crystal & space group & case & method & remark & result \\
\hline
alpha-TeO₂ & P4₁2₁2 & Rh_{Te} defect, growth conditions chosen to minimise the dopant's formation energy, chemical potentials of -0.32 eV (Rh) and -0.61 eV (Te) referenced to the elements & r2SCAN with HSE06 band edges & not checked against measurements & charge-state +4 formation energy (EF at the VB maximum) -0.33 eV; charge-state +3 formation energy (EF at the VB maximum) 0.12 eV; charge-state +2 formation energy (EF at the VB maximum) 0.93 eV; charge-state +1 formation energy (EF at the VB maximum) 1.58 eV; charge-state 0 formation energy (EF at the VB maximum) 2.59 eV; charge-state -1 formation energy (EF at the VB maximum) 4.01 eV \\
hafnium zirconium oxide HfZrO₄ & Cmmm & Pt_{Zr} defect, growth conditions chosen to minimise the dopant's formation energy, chemical potentials of 0 eV (Pt) and -9.04 eV (Zr) referenced to the elements & r2SCAN with HSE06 band edges & the host itself is unstable; the chemical potentials are unsure; not checked against measurements & charge-state +2 formation energy (EF at the VB maximum) -1.01 eV; charge-state +1 formation energy (EF at the VB maximum) -0.42 eV; charge-state 0 formation energy (EF at the VB maximum) 0.64 eV; charge-state -1 formation energy (EF at the VB maximum) 3.94 eV; charge-state -2 formation energy (EF at the VB maximum) 7.44 eV; charge-state -3 formation energy (EF at the VB maximum) 11.91 eV \\
zeta-Nb₂O₅ & - & As_{O} defect, 8f site coordinated to 2 Nb atoms, average bond length 1.94 Å, growth conditions giving the lowest formation energy, with As and O chemical potentials of 0 and -3.19 eV referenced to the elemental phases & r2SCAN with HSE06 band edges & a lower state may be missing; not checked against measurements & charge-state +1 formation energy (EF at the VB maximum) 0.65 eV \\
wurtzite InN & P63mc & Rh on In's site, with chemical potentials relative to the elements of -1.58 eV for Rh and 0 eV for In & r2SCAN with HSE06 band edges & an unsure finite-size correction; not checked against measurements & charge-state +2 formation energy (EF at the VB maximum) 2.55 eV; formation energy (EF = Eg/2) 3.23 eV \\
tetragonal perovskite BaTiO₃ & - & Pd_{Ti} defect, growth conditions chosen to minimise the dopant's formation energy, chemical potentials of -0.08 eV (Pd) and -8.63 eV (Ti) referenced to the elements & r2SCAN with HSE06 band edges & the perfect host is probably unstable at 0 K; not converged with the cell's size; a lower state may be missing; the defect may not keep this charge in a larger cell; not checked against measurements & charge-state -4 formation energy (EF at the VB maximum) 11.04 eV \\
zircon (ZrSiO₄) & - & Fe_{Si} defect, chemical potentials referenced to the elemental phases & HSE & a hybrid suits this metal reservoir poorly; not checked against measurements & charge-state -2 formation energy (EF at the VB maximum) 12.92 eV \\
BN & F4̄3m & Znᵢ defect, optimal growth conditions for doping, Zn at 0 eV on a chemical-potential scale where the pure element is 0 & r2SCAN with HSE06 band edges & a lower state may be missing; not converged with the cell's size; not checked against measurements & charge-state -1 formation energy (EF at the VB maximum) 19.39 eV \\
In₄AsP₃ & P4̄3m & Ptᵢ defect, ordered alloy, under the most favorable growth conditions for the defect, Δμ_Pt = -1.37 eV relative to the elemental phase & r2SCAN+rVV10 with HSE06 band edges & a lower state may be missing; not checked against measurements & charge-state +2 formation energy (EF at the VB maximum) 2.43 eV; charge-state +1 formation energy (EF at the VB maximum) 2.41 eV; charge-state 0 formation energy (EF at the VB maximum) 2.76 eV; charge-state -1 formation energy (EF at the VB maximum) 4.90 eV; formation energy (EF = Eg/2) 2.76 eV \\
magnesium zinc selenide MgZn₃Se₄ & P4̄3m & La_{Mg} defect, chemically ordered alloy, growth conditions giving the lowest formation energy, Δμ(La) = -3.31 eV, Δμ(Mg) = -1.26 eV with respect to elemental La and Mg & r2SCAN with HSE06 band edges & not checked against measurements & charge-state +1 formation energy (EF at the VB maximum) 0.07 eV; charge-state -1 formation energy (EF at the VB maximum) 5.89 eV; formation energy (EF = Eg/2) 1.39 eV \\
rhombohedral MoS₂ & - & Pt_{Mo} defect, growth conditions chosen to minimise the dopant's formation energy, chemical potentials of -1.33 eV (Pt) and -2.97 eV (Mo) referenced to the elements & r2SCAN+rVV10 with HSE06 band edges & not checked against measurements & charge-state +1 formation energy (EF at the VB maximum) 3.21 eV; charge-state 0 formation energy (EF at the VB maximum) 3.38 eV; charge-state -1 formation energy (EF at the VB maximum) 4.05 eV; charge-state -2 formation energy (EF at the VB maximum) 5.32 eV; charge-state -3 formation energy (EF at the VB maximum) 7.09 eV; formation energy (EF = Eg/2) 3.34 eV \\
cristobalite-like GeSe2 & I-42d & Ba on Ge's site, in the growth that favours it most, with chemical potentials relative to the elements of -5.19 eV for Ba and -0.9 eV for Ge & r2SCAN+rVV10 with HSE06 band edges & not converged with the cell's size; not checked against measurements & charge-state +2 formation energy (EF at the VB maximum) 1.82 eV; charge-state +1 formation energy (EF at the VB maximum) 2.34 eV; charge-state 0 formation energy (EF at the VB maximum) 3.05 eV; charge-state -2 formation energy (EF at the VB maximum) 5.62 eV \\
rhombohedral Bi₂Se₃ & R3̄m & Clᵢ defect, chemical potentials referenced to the elemental phases & HSE & a lower state may be missing; the guest may have taken a host atom's site; not checked against measurements & charge-state -1 formation energy (EF at the VB maximum) 1.22 eV \\
ferroelectric LiTaO₃ & R3c & Au_{Li} defect, growth conditions chosen to minimise the dopant's formation energy, chemical potentials of 0 eV (Au) and -3.31 eV (Li) referenced to the elements & r2SCAN with HSE06 band edges & not checked against measurements & charge-state +3 formation energy (EF at the VB maximum) -3.90 eV; charge-state +2 formation energy (EF at the VB maximum) -1.89 eV; charge-state +1 formation energy (EF at the VB maximum) 0.45 eV; charge-state 0 formation energy (EF at the VB maximum) 2.61 eV; formation energy (EF = Eg/2) 2.61 eV \\
Al$_{4}$Sb$_{3}$As & P$\bar{4}$3m & substitutional Bi impurity at the Al site, ordered alloy, under the most favorable growth conditions for the defect, Δμ_Bi = 0 eV and Δμ_Al = -0.45 eV relative to the elemental phases & r2SCAN+rVV10 with HSE06 band edges & not checked against measurements & charge-state +2 formation energy (EF at the VB maximum) 0.59 eV; charge-state +1 formation energy (EF at the VB maximum) 0.74 eV; charge-state 0 formation energy (EF at the VB maximum) 1.36 eV; charge-state -2 formation energy (EF at the VB maximum) 4.94 eV; formation energy (EF = Eg/2) 1.36 eV \\
luzonite-type Ga₃AlAs₄ & - & Wᵢ defect, ordered alloy, under the most favorable growth conditions for the defect, Δμ_W = 0 eV relative to the elemental phase & r2SCAN with HSE06 band edges & a lower state may be missing; an unsure finite-size correction; not checked against measurements & charge-state +4 formation energy (EF at the VB maximum) 4.51 eV; charge-state +3 formation energy (EF at the VB maximum) 3.58 eV \\
rocksalt PbSe & - & Sn_{Se} defect, growth conditions chosen to minimise the dopant's formation energy, chemical potentials of 0 eV (Sn) and -1.33 eV (Se) referenced to the elements & r2SCAN+rVV10 with HSE06 band edges & not checked against measurements & charge-state +4 formation energy (EF at the VB maximum) 0.64 eV; charge-state +2 formation energy (EF at the VB maximum) 1.57 eV; charge-state +1 formation energy (EF at the VB maximum) 1.84 eV; charge-state 0 formation energy (EF at the VB maximum) 1.74 eV \\
bixbyite Sc₂O₃ & - & Au_{Sc} defect, 24d site, 6 oxygen neighbours, average distance 2.12 Å, growth conditions that minimize the formation energy, with gold at 0 eV and scandium at -8.01 eV relative to the pure elements & r2SCAN with HSE06 band edges + a polaron self-interaction correction & not checked against measurements & charge-state +1 formation energy (EF at the VB maximum) 0.67 eV \\
c-BP & - & F_{P} defect, chemical potentials referenced to the elemental phases & HSE & not checked against measurements & charge-state +2 formation energy (EF at the VB maximum) 1.44 eV \\
Al₇BN₈ & Cm & Fe_{Al} defect, chemically ordered alloy, 4b position with a first shell of 4 N at a mean radius of 1.90 Å, growth most favourable to this defect, μ − μ_element = 0 eV for Fe and -2.23 eV for Al & r2SCAN with HSE06 band edges & the host itself is unstable; the chemical potentials are unsure; not checked against measurements & charge-state +2 formation energy (EF at the VB maximum) -0.86 eV; charge-state +1 formation energy (EF at the VB maximum) 0.17 eV; charge-state 0 formation energy (EF at the VB maximum) 1.24 eV; charge-state -1 formation energy (EF at the VB maximum) 4.50 eV; charge-state -2 formation energy (EF at the VB maximum) 9.13 eV; formation energy (EF = Eg/2) 1.24 eV \\
scandium aluminum nitride ScAl₇N₈ & Cm & Ba_{Al} defect, ordered alloy, Wyckoff position 2a, neighbors: 4 N, mean distance 1.91 Å, optimal growth conditions for incorporation on this site, element-referenced chemical potentials Ba: -0.48 eV, Al: -2.23 eV & r2SCAN with HSE06 band edges & the host itself is unstable; the chemical potentials are unsure; not converged with the cell's size; not checked against measurements & charge-state -1 formation energy (EF at the VB maximum) 6.54 eV; formation energy (EF = Eg/2) 3.87 eV \\
gallium aluminum antimonide GaAlSb₂ & P4̄m2 & C_{Al} defect, chemically ordered alloy, growth conditions giving the lowest formation energy, Δμ(C) = 0 eV, Δμ(Al) = -0.48 eV with respect to elemental C and Al & r2SCAN+rVV10 with HSE06 band edges & the defect may not keep this charge in a larger cell; not checked against measurements & charge-state -2 formation energy (EF at the VB maximum) 7.03 eV \\
Ga7AlAs8 & F-43m & K on Al's site, an ordered alloy, in the growth that favours it most, with chemical potentials relative to the elements of -1.08 eV for K and -1.06 eV for Al & r2SCAN with HSE06 band edges & not converged with the cell's size; the defect may not keep this charge in a larger cell; not checked against measurements & charge-state +1 formation energy (EF at the VB maximum) 3.84 eV \\
greenockite (CdS) & - & Liᵢ defect, optimal growth conditions for doping, Li at -1.48 eV on a chemical-potential scale where the pure element is 0 & r2SCAN+rVV10 with HSE06 band edges & a lower state may be missing; not checked against measurements & charge-state +1 formation energy (EF at the VB maximum) -1.19 eV; formation energy (EF = Eg/2) -0.07 eV \\
MgAl₂O₄ spinel & - & Pᵢ defect, optimal growth conditions for doping, P at 0 eV on a chemical-potential scale where the pure element is 0 & r2SCAN with HSE06 band edges & a lower state may be missing; an unsure finite-size correction; not checked against measurements & charge-state +3 formation energy (EF at the VB maximum) -3.67 eV \\